DFT results

At the r2SCAN+rVV10 on rescaled rev-vdW-DF2 geometries level, the (110) face of rhodium with one scandium atom incorporated substitutionally in its first atomic layer (remark: the same calculation in rev-vdW-DF2 missed its lab check on pure metals) shows a substitution energy (Sc taken from solid Sc, Rh returned to solid Rh) of -3.18 eV.

At the r2SCAN+rVV10 on rescaled rev-vdW-DF2 geometries level, Zr in place of one Si atom 2.6 Å below the Si-terminated MnP-type RhSi(011) surface (axes b < a < c) (remark: the same calculation in rev-vdW-DF2 missed its lab check on pure metals) shows a substitution energy (Zr taken from solid Zr, Si returned to solid Si) of 0.43 eV.

At the r2SCAN level, Sn substituting for Ti in amorphous TiB2 (averaged over sites) (remark: not checked against measurements; a learned potential made the glass) shows a substitution energy (against bulk Sn and bulk Ti) of 4.35 eV.

According to PBEsol on r2SCAN geometries, K substituting for Ru in amorphous Ru72B28 (averaged over sites) (remark: not checked against measurements; a learned potential made the glass) has a substitution energy (against bulk K and bulk Ru) of 4.80 eV.